CsI2Br (Pmn21)
functional: HSE06
atomic volume: 57.1 A^3/atom

AuGaTe2 (gold gallium telluride) (I-42d, tetragonal)
functional: r²SCAN+rVV10
density: 7.32 g/cc
energy relative to competing phases: 34 meV/atom
E_coh: 3.19 eV per atom
density of states at the Fermi energy: 0.00 per eV per atom

MnSnO4 (manganese tin oxide) (P21/c, monoclinic)
functional: r²SCAN+U
site magnetic moment (max.): 2.61 μB
saturation magnetization: 0.00 T
energy gain of the FM state over the most stable alternative spin configuration: -8.2 meV per magnetic atom

NaAuS (sodium gold sulfide) (Fddd, orthorhombic)
functional: r²SCAN+rVV10
ΔEf: -0.74 eV per atom

BaPd3O6 (barium palladium oxide) (C2/m, monoclinic)
functional: r²SCAN+rVV10
ΔEf: -1.02 eV per atom

SbTeI (C2/m, monoclinic)
functional: HSE06
calculated minimum vertical gap between the valence and conduction bands: 1.70 eV

AgHgSbSe4 (I-4, tetragonal)
functional: r²SCAN+rVV10
atomic volume: 27.3 A^3/atom

SiH3Br (Cmc21, orthorhombic)
functional: HSE06
calculated band-gap energy: 6.00 eV

Fe3Ga3O8 (C2/m)
functional: r²SCAN+U
ΔEf: -1.89 eV per atom

MgBe2As2 (magnesium beryllium arsenide) (P-3m1, trigonal)
functional: r²SCAN
shear modulus of elasticity: 52.5 GPa
E-modulus: 130 GPa

Pt-Al compound PtAl3 (Cmcm, orthorhombic)
functional: r²SCAN
ΔEf: -0.72 eV per atom

CaCuF4 (I4/mcm)
functional: r²SCAN+rVV10
density: 4.05 g/cc
energy relative to competing phases: -14 meV/atom
E_coh: 4.74 eV per atom

LiCa4MnOs2O12 (P21/c, monoclinic)
functional: r²SCAN+U
atomic volume: 11.3 A^3/atom

ScNiSi2 (Cmcm)
functional: r²SCAN
density: 4.72 g/cc
energy relative to competing phases: 97 meV/atom
E_coh: 5.18 eV per atom
density of states at the Fermi energy: 0.59 per eV per atom

Pa3Ni20B6 (protactinium nickel boride) (Fm-3m, cubic)
functional: r²SCAN
net magnetization: 0.00 μB/atom

K2MnF5 (P-1)
functional: r²SCAN+U+rVV10
atomic volume: 15.5 A^3/atom

MgMnFeCl6 (Pnn2)
functional: r²SCAN+U
remark: the magnetic order is undecided
net magnetization: 0.00 μB/atom

Tl2Fe4O7 (thallium iron oxide) (Cm, monoclinic)
functional: r²SCAN
site magnetic moment (max.): 3.47 μB
saturation magnetization: 0.00 T
energy gain of the FM state over the most stable alternative spin configuration: -215 meV per magnetic atom

LaBiThSe2 (lanthanum bismuth thorium selenide) (Pnma, orthorhombic)
functional: r²SCAN+rVV10
calculated band-gap energy: 0.00 eV

Cu-Be-Zn compound Cu2BeZn (P4/mmm, tetragonal)
functional: r²SCAN
ΔEf: -0.11 eV per atom

Eu3(BO3)2 (R-3m)
functional: r²SCAN
ΔEf: -2.98 eV per atom

As4TeSeS3 (P-1, triclinic)
functional: r²SCAN+D4
atomic volume: 27.8 A^3/atom

TlPdBr3 (thallium palladium bromide) (R-3c, rhombohedral)
functional: r²SCAN+rVV10
net magnetization: 0.00 μB/atom

KRuO3 (potassium ruthenium oxide) (P63/mmc, hexagonal)
functional: r²SCAN
ΔEf: -1.43 eV per atom